DFT (PBEsol) gives Li incorporated on the Ag sublattice (LiAg) (site 2 of 2) in AuAg2GeSe4 (I-4) (1 in every 8 substituted) a substitution energy of -1.71 eV. hybrid DFT (HSE06) gives B incorporated on the C sublattice (BC) in Sc2RuAgC (P4/mmm) (1 in every 6 substituted) a substitution energy of 0.93 eV. hybrid DFT (HSE06) gives Cu incorporated on the In sublattice (CuIn) (11-fold site) in Pd2In3 (P-3m1) (1 in every 18 substituted) (remark: doubtful: it includes the strain energy of another functional's geometry) a substitution energy of 0.86 eV. DFT (PBEsol) gives Al incorporated on the Ge sublattice (AlGe) in Na2BeGeSe4 (I-4) (1 in every 4 substituted) a substitution energy of -0.35 eV. PET-MAD-S 1.6 (machine-learned potential) gives Hf incorporated on the Y sublattice (HfY) (15-fold site) in Y5As3 (P63/mcm) (1 in every 20 substituted) a substitution energy of 1.30 eV. DFT (LDA) gives Na incorporated on the Nb sublattice (NaNb) in rock-salt NbC (Fm-3m) (1 in every 16 substituted) (remark: doubtful: it includes the strain energy of another functional's geometry) a substitution energy of 4.26 eV. hybrid DFT (HSE06) predicts that N incorporated on the O sublattice (NO) in quadruple perovskite LaRu4Cu3O12 (1 in every 24 substituted) (remark: doubtful: the cells may differ in a second way, such as a distortion that only some of them made, so their differences needn't come from the stated change) has a substitution energy of 1.66 eV. hybrid DFT (HSE06) gives Ba substituting for K in K2CN2 (C2/m) (1 in 14) a substitution energy of 1.08 eV.